Computed values

Ru$_2$Cu$_3$Al$_3$ (P$\bar{6}$m2, no. 187) by MACE-MPA-0 (machine-learned potential) -> formation enthalpy -0.15 eV per atom
BaCaHfZrO$_6$ (F$\bar{4}$3m, no. 216) by DFT (r2SCAN) -> formation enthalpy -3.60 eV per atom
FePt3Ni2 (P2/m) by DFT (PBEsol) -> formation enthalpy -0.14 eV per atom
MnNb$_2$O$_6$ (P4$_2$/mnm, no. 136) by DFT (r2SCAN) (remark: doubtful: it includes the strain energy of another functional's geometry) -> formation enthalpy -2.63 eV per atom
Ti$_4$Ta$_2$CN (P$\bar{3}$m1, no. 164) by DFT (r2SCAN) -> formation enthalpy -0.74 eV per atom
Pb3Si (P-6m2) by DFT (r2SCAN) -> formation enthalpy 0.37 eV per atom
MgHg$_4$S$_5$ (I$\bar{4}$, no. 82) by r²SCAN+D4 (remark: doubtful: it includes the strain energy of another functional's geometry) -> formation enthalpy -0.52 eV per atom
WMoS4 (Pm) by r²SCAN+rVV10 (remark: doubtful: it includes the strain energy of another functional's geometry) -> formation enthalpy -1.01 eV per atom
CaZn$_3$S$_4$ (P3m1, no. 156) by DFT (LDA) -> formation enthalpy -1.11 eV per atom
Li$_{12}$WMoN$_8$ (P$\bar{4}$m2, no. 115) by PET-OMat-S (machine-learned potential) -> formation enthalpy -0.83 eV per atom
Sn3GeO8 (I-42m) by MACE-MPA-0 (machine-learned potential) -> formation enthalpy -1.68 eV per atom
WTaSi$_2$ (Pmc2$_1$, no. 26) by MACE-MPA-0 (machine-learned potential) -> formation enthalpy -0.18 eV per atom
ZrTiN$_2$ (P$\bar{6}$m2, no. 187) by LAK (remark: doubtful: it includes the strain energy of another functional's geometry) -> formation enthalpy -1.41 eV per atom
TaNi$_3$ (Pmmn, no. 59) by PET-OMat-S (machine-learned potential) -> formation enthalpy -0.36 eV per atom
La$_2$YTaO$_7$ (Cmmm, no. 65) by DFT (r2SCAN) (remark: doubtful: it includes the strain energy of another functional's geometry) -> formation enthalpy -3.64 eV per atom
YGa5N6 (C2/m) by PET-OMat-S (machine-learned potential) -> formation enthalpy -0.28 eV per atom